## β-Si₃N₄(0001) with surface group densities of 6.0 nm⁻² for NH₂ and 6.0 nm⁻² for NH, etch step (*N)2(*NH)SiH + HCl(g) → (*N)2(*NH)SiCl + H2(g) (HCl replacing H), 1.50 nm² cell
transition-state theory on r²SCAN+rVV10 results
remark: this method missed its lab check on barriers; a higher saddle may lie on the way; a proton is already shared or passed in the adsorbed state
log base 10 of the per-second reaction rate constant of the adsorbed species at 25 °C: -17.9
log base 10 of the per-second reaction rate constant of the adsorbed species at 250 °C: -4.4
log base 10 of the per-second reaction rate constant of the adsorbed species at 600 °C: 2.9

## (101)-oriented alpha-cristobalite SiO₂ with a silanol number of 4.9 OH/nm2 (all single silanols), reaction Sn-O-H* + Ti(OMe)4 → Sn-O-Ti(OMe)3* + MeOH (next cycle's ligand exchange; following O-H* + SnCl4 → O-SnCl3* + HCl and then O-SnCl3* + H2O → O-SnCl2(OH)* + HCl and then O-SnCl2(OH)* + H2O → O-SnCl(OH)2* + HCl and then O-SnCl(OH)2* + H2O → O-Sn(OH)3* + HCl; the grafted Sn is bonded to one O and one OH of the surface), 1.63 nm² cell
transition-state theory on r²SCAN+rVV10 results
remark: this method missed its lab check on barriers; a lower path may exist; other bonds change too; the products lie above the transition state; the starting surface has a lower form
base-10 log of the elementary-step rate constant, in s⁻¹, from the adsorbed initial state at 100 °C: 3.2
base-10 log of the elementary-step rate constant, in s⁻¹, from the adsorbed initial state at 200 °C: 5.2
base-10 log of the elementary-step rate constant, in s⁻¹, from the adsorbed initial state at 300 °C: 6.4
base-10 log of the elementary-step rate constant, in s⁻¹, from the adsorbed initial state at 400 °C: 7.3

## Ge(100)-(2×1) bearing one H and one SH per dimer, with the SH groups lined up along one side of the row, etch step (*Ge)2(*GeH)Ge(SH) + H2O(g) + H2O(g) → (*Ge)2Ge(OH)(SH) + *GeH2 + H2O(g) (H2O breaking the Ge-Ge dimer bond, with a second H2O as the proton's relay), at a site where one Ge atom starts bonded to S at 2.26, Ge at 2.45, Ge at 2.46, Ge at 2.50 Å, 1.28 nm² cell
transition-state theory on HSE06-D3(BJ)//r²SCAN+rVV10 results
remark: r2SCAN+rVV10 missed its lab check on barriers; this method's largest rise lies between other states
log10 of the kinetic constant in s⁻¹ for the adsorbed molecule passing over the barrier at 25 °C: -11.9
log10 of the kinetic constant in s⁻¹ for the adsorbed molecule passing over the barrier at 250 °C: -1.8
log10 of the kinetic constant in s⁻¹ for the adsorbed molecule passing over the barrier at 600 °C: 3.6